Within DFT (r2SCAN), a-SiOₓ, x = 1.5, with a single Ca interstitial (defect charge +2, EF at mid-gap, mean over cells (lowest-energy site in each)) (remark: not checked against measurements; the glass is a bond-switching model; the glass settled further in some cells) is found to have a heat of solution relative to bulk Ca of -0.31 eV and a solution energy (atomic Ca reference) of -2.42 eV.
an added Ga atom in a-SiN:H (H content 20 at.%) (defect charge +1, EF at mid-gap, mean over cells (lowest-energy site in each)) was studied in DD-PBE0 on r²SCAN geometries (remark: not checked against measurements; the glass is a bond-switching model; the guest binds to a flaw of the glass in some cells), where its solution energy (atomic Ga reference) equals -1.61 eV.
One Cl2 molecule in amorphous SiOCN with 11% H (modelled as Si40O40N18C10H14) (at one cell's lowest site, centred 2.9 Å from the nearest atom of the undisturbed glass, closest contact Cl to N 2.62 Å) was studied in rev-vdW-DF2 on r²SCAN+rVV10 geometries (remark: not checked against measurements; the glass is a bond-switching model; for the intact gas, which may also react with the glass), where its solution energy E_sol (gas-phase reference, negative = bound) equals -0.81 eV.
One CO2 molecule in hydrogenated amorphous SiC with 42 atomic percent hydrogen (simulated as Si40C44H60) (lowest-energy site in one cell, centered 2.87 Å from the nearest atom of the pristine glass, shortest contact O–H 2.44 Å) was studied in r²SCAN on r²SCAN+rVV10 geometries (remark: not checked against measurements; the glass is a bond-switching model; for the intact gas, which may also react with the glass), where its solution energy E_sol (gas-phase reference, negative = bound) equals -0.11 eV.
A Co(Si) center in titanium disilicide (TiSi2) (Fddd) (element-rich limits at μi = μi(pure element) or where a vacancy formation energy reaches zero, other compounds neglected) was studied in optB86b-vdW on r²SCAN geometries (remark: not checked against measurements), where its solution energy of Co under Ti-rich conditions, relative to bulk Co equals 0.58 eV and its solution energy of Co under Si-rich conditions, relative to bulk Co equals 1.41 eV.
Within HSE06 on r²SCAN geometries, an extra La atom in amorphous Al2O3 (charge +1, Fermi level at mid-gap, mean over cells' lowest sites) (remark: not checked against measurements; a learned potential made the glass; charge or spin leaves the guest in some cells) is found to have a solution energy (atomic La reference) of -5.10 eV.
Within DFT (r2SCAN), H at a vacancy trap on the V sublattice of divanadium nitride (V2N) (P-31m) (H with 5 V and 2 N neighbors, including V vacancy formation, chemical potentials from gaseous H2 for H and the pure element for V) (remark: not checked against measurements) is found to have an energy of solution ΔE_sol (ZPE not included) of 2.46 eV and a solution energy E_sol including zero-point energy of 2.50 eV.
Within PBEsol on r²SCAN geometries, a single interstitial P atom in a-Ti37Al27C36 (inserted into the largest voids, then relaxed, average over sites) (remark: not checked against measurements; a learned potential made the glass) is found to have a heat of solution relative to bulk P of -0.77 eV.
O bound to a monovacancy in tungsten (W) (Im-3m) (O coordinated by 5 W, vacancy formation energy included, O referenced to gas-phase O2) was studied in PBEsol on rescaled r²SCAN geometries (remark: not checked against measurements), where its energy of solution ΔE_sol (ZPE not included) equals 0.91 eV and its ZPE-corrected solution energy (ZPE from r2SCAN) equals 0.93 eV.
Within rev-vdW-DF2 on r²SCAN+rVV10 geometries, one H2O molecule in densified amorphous SiO2 (at one cell's lowest site, centred 1.6 Å from the nearest atom of the undisturbed glass, closest contact H to O 1.64 Å) (remark: not checked against measurements; the glass is a bond-switching model) is found to have a solution energy E_sol (gas-phase reference, negative = bound) of -0.55 eV.
One Ne atom in H-containing amorphous SiBCN (8 at.% H, simulated as Si28B24N54C8H10) (lowest-energy site in one cell, centered 2.47 Å from the nearest atom of the pristine glass, shortest contact Ne–H 2.49 Å) was studied in r²SCAN on r²SCAN+rVV10 geometries (remark: not checked against measurements; the glass is a bond-switching model), where its solution energy E_sol (gas-phase reference, negative = bound) equals -0.06 eV.
A W(i) center in Ta2AlC (tantalum aluminum carbide) (P63/mmc) was studied in optB86b-vdW on r²SCAN geometries (remark: not checked against measurements), where its heat of solution of W from bulk tungsten equals 3.10 eV.
Within PBEsol on r²SCAN geometries, a single Ga impurity in porous organosilicate glass (SiCOH) with methyl groups numbering two-thirds of the Si atoms (defect charge +1, EF at mid-gap, mean over cells (lowest-energy site in each)) (remark: not checked against measurements; the glass is a bond-switching model) is found to have a heat of solution relative to bulk Ga of 1.38 eV and a solution energy (atomic Ga reference) of -1.68 eV.
One S atom captured by the Al monovacancy in scandium trialuminide (Al3Sc) (Pm-3m) (S with 8 Al and 4 Sc neighbors, including Al vacancy formation, chemical potentials from gaseous S2 for S and the pure element for Al) was studied in r²SCAN+rVV10 on rescaled r²SCAN geometries (remark: not checked against measurements), where its energy of solution ΔE_sol (ZPE not included) equals -0.12 eV and its ZPE-corrected solution energy (ZPE from r2SCAN) equals -0.12 eV.
a single interstitial Mo atom in a-GeSe2 (charge 0 e, most stable site in each amorphous cell, cell-averaged) was studied in HSE06 on r²SCAN geometries (remark: not checked against measurements; a learned potential made the glass; the guest binds to a flaw of the glass in some cells; the glass settled further in some cells), where its solution energy (atomic Mo reference) equals -5.31 eV.
Within DFT (r2SCAN), a single interstitial Ru atom in a-Si3N4 (charge 0 e, most stable site in each amorphous cell, cell-averaged) (remark: not checked against measurements; a learned potential made the glass; the guest binds to a flaw of the glass in some cells) is found to have a heat of solution relative to bulk Ru of 2.21 eV and a solution energy (atomic Ru reference) of -4.07 eV.
Within RPBE on r²SCAN geometries, interstitial Co in Nb2N (P-31m) (remark: not checked against measurements) is found to have a heat of solution of Co from bulk cobalt of 3.39 eV.
Interstitial O in ScAl (Pm-3m) (most stable site, O next to 2 Al and 4 Sc, O taken from H2O with release of H2) was studied in DFT (r2SCAN) (remark: not checked against measurements), where its energy of solution ΔE_sol (ZPE not included) equals -2.44 eV and its solution energy E_sol including zero-point energy equals -2.67 eV.
Within DFT (r2SCAN), a single interstitial Nb atom in a-Ru50Ta50 (inserted into the largest voids, then relaxed, average over sites) (remark: not checked against measurements; a learned potential made the glass) is found to have a heat of solution relative to bulk Nb of 0.74 eV.
Within PBEsol on r²SCAN geometries, a single interstitial Ba atom in a-Si3N4 (defect charge +2, EF at mid-gap, mean over cells (lowest-energy site in each)) (remark: not checked against measurements; a learned potential made the glass; the guest binds to a flaw of the glass in some cells) is found to have a heat of solution relative to bulk Ba of -0.98 eV and a solution energy (atomic Ba reference) of -3.09 eV.
Within DD-PBE0 on r²SCAN geometries, an added Mo atom in a-SiN:H (H content 20 at.%) (defect charge +3, EF at mid-gap, mean over cells (lowest-energy site in each)) (remark: not checked against measurements; the glass is a bond-switching model; the guest binds to a flaw of the glass in some cells) is found to have a solution energy (atomic Mo reference) of -0.23 eV.
Within optB86b-vdW on r²SCAN geometries, a Co(N) center in dimolybdenum nitride (Mo2N) (I41/amd) (element-rich limits at μi = μi(pure element) or where a vacancy formation energy reaches zero, other compounds neglected) (remark: not checked against measurements; the host's order may not be its lowest; the perfect host can distort, which makes this less sure) is found to have a solution energy of Co under Mo-rich conditions, relative to bulk Co of 3.55 eV and a solution energy of Co under N-rich conditions, relative to bulk Co of 4.05 eV.
One Ne atom in amorphous silicon oxycarbide with 9% C and no H (modelled as Si42C10O64) (at one cell's lowest site, centred 2.92 Å from the nearest atom of the undisturbed glass, closest contact Ne to O 2.93 Å) was studied in r²SCAN on r²SCAN+rVV10 geometries (remark: not checked against measurements; the glass is a bond-switching model), where its solution energy E_sol (gas-phase reference, negative = bound) equals -0.06 eV.
Within PBE0-D3(BJ) on r²SCAN+rVV10 geometries, one Ne atom in amorphous phase of HfO2 (lowest-energy site in one cell, centered 1.71 Å from the nearest atom of the pristine glass, shortest contact Ne–O 2.43 Å) (remark: not checked against measurements; a learned potential made the glass; bonds of the glass change) is found to have a solution energy E_sol (gas-phase reference, negative = bound) of 1.15 eV.